First-principles data

Q: What does r2SCAN+rVV10 give for orthorhombic NbO2Cl [Pnma]?
A: The volume is 15.9 Å³ per atom.

Q: What does r²SCAN give for the (110) surface of scheelite-type KTcO4 [I41/a] (ending in O over O, from the bulk band edges)?
A: The electron affinity is 4.27 eV.

Q: What does r²SCAN give for orthorhombic Sc5Rh2In4(100) surface [Pbam] (outermost layer Sc, subsurface In)?
A: The surface energy is 1.32 J/m².

Q: What does HSE give for Li migration by the interstitial mechanism in WS2 (bulk 2H, charge +1) (remark: this method missed its lab check)?
A: The migration barrier (within the (0 0 1) plane) is 0.49 eV.